Computed values

1. amorphous fluorinated silicon oxide (SiOF) with 7 at.% fluorine (simulation cell Si36F8O68), reaction Si-F + HBr → Si-Br + HF of one molecule with one Si-F bond, 3 typical bonds, averaged: r2SCAN+rVV10 (remark: this method missed its lab check on reaction energies; the glass is a bond-switching model) reaction energy (relative to the gas-phase molecule and pristine glass, by-product in the gas phase, negative if exothermic) 0.78 eV
2. one Li adatom on defective free-standing monolayer 1T-PtSe2 (one Pt vacancy), adsorption site on approach from below: r2SCAN+rVV10 (remark: this method missed its lab check) z coordinate relative to the sheet's mid-plane -1.82 angstrom
3. a-InGaZnO4, O atom (bonded to 1 In and 2 Ga; 3.10 Å from the defect) at an O vacancy (charge +2; the missing O was bonded to 2 In, 1 Ga and 1 Zn; nearest metals In at 2.3 Å, In at 2.3 Å, Zn at 2.5 Å, Ga at 2.9 Å and Ga at 3.2 Å): DFT-r2SCAN (remark: not checked against measurements; a learned potential made the glass; without the cell's charged background, about 0.2 eV higher per unit of positive charge; with the core hole its sign may differ) initial-state O 1s core-level binding energy shift relative to the O average in the defect-free film 0.25 eV, defect-induced initial-state shift in the O 1s binding energy of the same atom 0.13 eV
4. gaseous W(O)Me2⁻, doublet, anion of: dimethyloxotungsten: ωB97X-D3(BJ) zero-point vibrational energy 1.923 eV